DFT results

Compound	Space group	Functional	D(E) averaged from about 0.4 eV below to about 0.4 eV above EF [states/eV per atom]
technetium trichloride (TcCl₃)	C2/m	HSE	0.082